Computed values

| Crystal | Space group | Case | Theory | Result | measured |
|---|---|---|---|---|---|
| Fe7Co4Ga | P4/mmm | - | r²SCAN | maximum magnetic moment on an individual atom 2.99 μ_B; magnetisation μ0M 2.14 T; spin polarization ratio at the Fermi energy (absolute value) 19 %; ferromagnetic stabilization energy relative to the lowest competing magnetic order 147 meV per magnetic atom | - |
| cubic Sn2K2O3 | - | - | derived from AMSET without the carriers' screening of phonons (r2SCAN's bands fitted to HSE06's, with spin-orbit coupling), and from the phonons' Boltzmann equation (r2SCAN+rVV10) | peak n-type ZT at 900 K with the lattice thermal conductivity scaled from 300 K 0.912 | - |
| YAB (YAl3B4O12) | R32, #155 | temperature: 300, grain: 20 | r²SCAN | r2SCAN Boltzmann-transport lattice thermal conductivity κl along the best-conducting direction at 300 K 11.24 W/(m K); κL (avg., isotopically pure, 300 K, r2SCAN-BTE) 10.64 W/(m K); Γ_4ph/Γ_total of heat-carrying phonons at 300 K (r2SCAN, BTE) 6.4 %; phonon MFP at 50% of cumulative κL at 300 K from the Boltzmann transport equation with r2SCAN 20.3 nm; lattice thermal conductivity along the a axis at 300 K from the Boltzmann transport equation with r2SCAN 10.26 W/(m K); b-axis κl at T = 300 K obtained by solving the BTE with the r²SCAN functional 10.26 W/(m K) | thermal conductivity 11.891 W/(m K) (single crystal, along a) |
| InLuO3 | Ibca, #73 | - | r2SCANh, of the electrons alone, at long wavelengths | n 1.962; n_max − n_min 0.004 | - |